| Formula | Symmetry | Theory | Result |
|---|---|---|---|
| trigonal RbLiSeCl$_{6}$ | No. 149 | r2SCAN+rVV10 | ab-plane hole mass 17 m_e; m$_{h}$* (∥ c) 36 m_e |
| monoclinic Sr$_{3}$CdTa$_{2}$O$_{9}$ | No. 5 | r2SCAN shifted to the HSE06 gap | E$_{onset}$ (direct absorption, α = 1/μm) 5.48 eV; computed excess of the optical onset over the energy gap 0.21 eV; E$_{onset}$ (direct absorption, α = 10/μm) 5.80 eV; α at 589 nm (direct transitions only) 0.00 per μm; ideal solar cell efficiency for a 0.5 μm thick absorber with direct absorption only 0.0 % |